{"compound": "bare Si(001)-(2×1) surface, biaxial strain +1.5%", "system": "reaction Si2H6(g) → Si2H5* + H* (dissociative adsorption) at the two atoms of one dimer (bare Si and bare Si), 2.44 nm² slab cell", "method": "r2SCAN+rVV10", "length of the new Si-Si bond in the product [Å]": 2.35, "length of the new H-Si bond in the product [Å]": 1.49}